First-principles data

* tetragonal Hf0.5Zr0.5O2 (P42/nmc), lattice-matched to the polar phase's (101) plane under -3% biaxial strain, own minimum-energy orientation, cation disorder from a single Hf16Zr16O64 SQS: PBEsol (remark: the same calculation in r2SCAN+rVV10 missed its lab check; functionals disagree widely) mean static relative permittivity at constant strain 39.6, zero-frequency out-of-plane permittivity, strain-clamped, with the fourfold axis roughly 45° from the film normal 45.1, minimum principal static dielectric constant (clamped, constant strain) 17.9, intermediate principal component of the static permittivity tensor (clamped) 40.0, largest principal low-frequency dielectric constant, clamped (fixed strain) 60.9
* Be-substituted polar orthorhombic ZrO2 with Be on 3.12% of cation sites and 1.56% of the O sites vacant to compensate it, (001) film, in-plane biaxial strain 0%, a single quasi-random Zr31BeO63 configuration: PBEsol (remark: not checked against measurements) mean static relative permittivity at constant strain 27.3, film k value (static, out-of-plane, fixed strain) 30.5, tr(ε∞)/3 5.41, εa at fixed strain (static, long axis) 22.7, ε22(0), electronic plus ionic, at fixed strain 28.8, static dielectric constant along the polar c axis at fixed strain 30.5
* Ni-substituted polar orthorhombic HfO2 with Ni on 6.25% of cation sites and 3.12% of the O sites vacant to compensate it, σ = 0, single SQS configuration, Hf30Ni2O62: PBEsol mean static relative permittivity at constant strain 21.8, εa at fixed strain (static, long axis) 19.6, ε22(0), electronic plus ionic, at fixed strain 23.0, static dielectric constant along the polar c axis at fixed strain 22.9
* polar orthorhombic (Pca21) HfO2 with Ta on 6.25% of the cation sites and N on 3.12% of the anion sites, stress-free, one quasi-random Hf30Ta2O62N2 cell: PBEsol mean static relative permittivity at constant strain 23.2, εa at fixed strain (static, long axis) 20.5, ε22(0), electronic plus ionic, at fixed strain 25.5, static dielectric constant along the polar c axis at fixed strain 23.7
* ZrO2 in the tetragonal P42/nmc phase with 6.25% gallium and 6.25% niobium substitution on the cation sublattice, σ = 0, single SQS configuration, Zr28Ga2Nb2O64: r2SCAN (remark: the same calculation in r2SCAN+rVV10 missed its lab check; the tetragonal cell is distorted, and is tetragonal only on average; the cell is held, and may deform if free) mean static relative permittivity at constant strain 50.7, minimum principal static dielectric constant (clamped, constant strain) 17.8, intermediate principal component of the static permittivity tensor (clamped) 56.0, largest principal low-frequency dielectric constant, clamped (fixed strain) 78.2
* orthorhombic Pca2₁ ZrO2, +1% biaxial strain in the (101) plane of the film: PBEsol (remark: not checked against measurements) mean static relative permittivity at constant strain 27.5, film k value (static, out-of-plane, fixed strain) 25.4, tr(ε∞)/3 5.52, εa at fixed strain (static, long axis) 23.1, ε22(0), electronic plus ionic, at fixed strain 31.0, static dielectric constant along the polar c axis at fixed strain 28.5
* cerium-doped tetragonal-phase ZrO2 (P42/nmc), doping level 6.25% of cation sites, lattice-matched to the polar phase's (001) plane under -2% biaxial strain, own minimum-energy orientation, cation disorder from a single Zr30Ce2O64 SQS: r2SCAN (remark: the same calculation in r2SCAN+rVV10 missed its lab check) mean static relative permittivity at constant strain 41.6, out-of-plane static permittivity at fixed strain, fourfold axis in plane 56.3, minimum principal static dielectric constant (clamped, constant strain) 19.6, intermediate principal component of the static permittivity tensor (clamped) 49.0, largest principal low-frequency dielectric constant, clamped (fixed strain) 56.3
* TiO2:N (rutile, 2 N_O and 1 V_O in 16 formula units), most stable configuration found, fully relaxed cell, monoclinic Cm, parent rutile axes with a ≤ b, monodomain, constant strain, T = 0 K: PBEsol (remark: the same calculation in r2SCAN+rVV10 missed its lab check; the cell is polar, so this may be a frozen ferroelectric's response; undoped rutile TiO2 comes out much too soft) average static permittivity ⟨εs⟩ 226, εs along a 130, static permittivity εb 130, c-axis static dielectric constant 417
* monoclinic (P21/c) HfO2 with Al on 12.5% of the cation sites and compensating vacancies on 3.12% of the O sites, stress-free, one quasi-random Hf28Al4O62 cell: r2SCAN+rVV10 mean static relative permittivity at constant strain 17.2, minimum principal static dielectric constant (clamped, constant strain) 14.2, intermediate principal component of the static permittivity tensor (clamped) 18.5, largest principal low-frequency dielectric constant, clamped (fixed strain) 18.9
* tetragonal (P42/nmc) Hf0.5Zr0.5O2 with Al on 12.5% of the cation sites, Ge on 6.25% of the cation sites and compensating vacancies on 3.12% of the O sites, stress-free, one quasi-random Hf13Zr13Al4Ge2O62 cell: HSE06 (remark: the same calculation in r2SCAN+rVV10 missed its lab check; the tetragonal cell is distorted, and is tetragonal only on average) mean static relative permittivity at constant strain 25.1, minimum principal static dielectric constant (clamped, constant strain) 19.7, intermediate principal component of the static permittivity tensor (clamped) 24.4, largest principal low-frequency dielectric constant, clamped (fixed strain) 31.1
* O-deficient, La-doped monoclinic Hf0.5Zr0.5O2 (P21/c), 6.25% of cation sites holding La and 1.56% of O sites empty for charge neutrality, σ = 0, single SQS configuration, Hf15Zr15La2O63: PBEsol mean static relative permittivity at constant strain 20.2, minimum principal static dielectric constant (clamped, constant strain) 16.8, intermediate principal component of the static permittivity tensor (clamped) 21.1, largest principal low-frequency dielectric constant, clamped (fixed strain) 22.6
* a (001) superlattice of rutile TiO2 and HfO2, 2 and 2 cation planes in turn, stress-free, space group P-421m, the ideal rutile cell's axes a ≤ b, single domain at 0 K and fixed strain: LDA (remark: the same calculation in r2SCAN+rVV10 missed its lab check; functionals give different space groups; undoped rutile TiO2 comes out much too soft) average static permittivity ⟨εs⟩ 100, out-of-plane static dielectric constant 54.3, εs along a 123, static permittivity εb 123, c-axis static dielectric constant 54.3